First-principles data

crystal; functional; remark; result
Pm-3m PrB6(111) on P63mc MoN(11-20); r2SCAN+rVV10; -; "work of separation 2.75 J/m²; shortest distance across 1.52 Å; contact potential 0.00853 eV"
zinc oxide (10-10) [P63mc]/AlInN2 (010) [Pmc21] [wurtzite (10-10)] junction; r2SCAN+rVV10; -; "work of separation 3.03 J/m²; shortest distance across 1.98 Å; interface dipole 0.316 eV"
tungsten ditelluride (001) [Pmn21]/zinc rhodium oxide (111) [Fd-3m] junction; r2SCAN+rVV10; this method failed a lab check: work of separation; work of separation 1.25 J/m²
K3OI (100) [Pm-3m]/silicon (100) [Fd-3m] heterojunction; r2SCAN+rVV10 with HSE06 band edges; -; "valence offset (film less substrate) -1.76 eV; conduction offset (film less substrate) -0.523 eV"
Pnna BiTaO4(110) on C2/c BiVO4(110); r2SCAN+rVV10 with HSE06 band edges; -; "valence offset (film less substrate) -0.615 eV; conduction offset (film less substrate) 0.460 eV"
chromium (100) [Im-3m]/Ni2In3 (01-11) [P-3m1] junction; r2SCAN+rVV10; -; "work of separation 2.91 J/m²; shortest distance across 2.59 Å; contact potential -0.483 eV"
I4/m Nb4N5(001) on Fm-3m NbN(100); r2SCAN+rVV10; -; "work of separation 3.42 J/m²; shortest distance across 2.17 Å; contact potential 0.226 eV"
interface between tin (100) and zirconium silicate (100); r2SCAN+rVV10; this method failed a lab check: a work of adhesion's change between two substrates; "work of separation 0.640 J/m²; work of adhesion (at most twice the metal's surface energy) 0.638 J/m²; contact angle 85.7 degrees"
barium nickelate (10-10) [P63/mmc]/Ba3P2O8 (0001) [R-3m] heterojunction; r2SCAN+rVV10 with HSE06 band edges; -; "valence offset (film less substrate) 0.134 eV; conduction offset (film less substrate) -3.73 eV"
diplatinum silicide (100) [I4/mmm]/strontium selenide (100) [Fm-3m] junction; r2SCAN+rVV10; this method failed a lab check: work of separation; work of separation 0.959 J/m²
Ia-3 Y2O3(110) on Pm-3m SrTiO3(110); r2SCAN+rVV10; -; "work of separation 1.33 J/m²; shortest distance across 2.17 Å; interface dipole -0.604 eV"
Nb3Te4 (10-10) [P63/m]/tin (110) [I41/amd] junction; r2SCAN+rVV10; -; "work of separation 1.10 J/m²; shortest distance across 2.83 Å; contact potential -0.838 eV"